Compound; System; Method; Remark; Vertical level above valence band of 4H-SiC (charge 0 to -1) [eV]; Relaxation energy after the vertical transition (charge 0 to -1) [eV]; Mass-weighted displacement ΔQ between the charge states (0/-1) [amu^½ Å]
interstitial H near the interface of SiO2 on the polar faces of 4H-SiC (model 3); 2.0 Å into the amorphous SiO2 from interface 2, the C face, (000-1), of 4H-SiC against SiO2, bonded to 1 C at charge +1, bonded to 1 C at charge -1; HSE; "one site in one model; a metastable level; includes a wider rearrangement of the stack; its rebonding leaves an atom further out short of a bond; the H stays a proton, with its electrons on the stack's own atoms; its depth differs with its charge; this method missed its lab check; includes rebonding"; 2.71; 2.29; 13.4